## α-quartz SiO$_2$ in P3$_2$21, #154, defect pair of the sodium interstitial and a hafnium-for-silicon substitution, charge 0, spin 1/2, about C1 symmetry
PBEsol on HSE06 geometries results
remark: this charge is never the stable one
total hafnium spin population: 0.47 electrons
total sodium spin population: 0.01 electrons
total oxygen spin population: 0.46 electrons
total silicon spin population: 0.06 electrons

## SiH$_2$CH$_3$ on NiSi(111) with mixed Ni/Si termination and a Me-amd precoverage of 1.9 per nm², 1.54 nm² cell, Me-amd: N,N'-dimethylacetamidinate
RPBE//rev-vdW-DF2 results
remark: the same calculation in rev-vdW-DF2 missed its lab check on clean surfaces; the layer rearranges into a higher form than its reference, and a lower one may exist; the search may have missed a lower arrangement of the layer; the clean surface's cell may differ in width
ΔE$_{ads}$ relative to the clean surface (positive = weaker adsorption): -0.10 eV

## indium gallium oxide (amorphous, 1 In per 5 Ga), O atom (bonded to 3 In and 1 Ga at 2.06 to 2.26 Å), defect-free, quenched sample 8
r2SCAN with semicore states results
remark: such values missed their lab check; a learned potential made the glass; the sign means little, as η is near 1
electric quadrupole coupling constant C_Q of the O-17 nucleus: -2.02 MHz

## ordered Hf$_{0.5}$Zr$_{0.5}$O$_2$ in Pc, #7, silicon-for-hafnium substitution, net spin 1 μB at charge +1 and 0 μB at charge 0
HISS results
remark: it has rearranged away from the named sites; the host also self-traps holes; such barriers missed their lab check, and real ones can be far lower
classical hole capture barrier at charge 0 from the configuration coordinate diagram: 0.00 eV
ΔE$_b$ for h⁺ capture (Marcus), initial charge state 0: 0.00 eV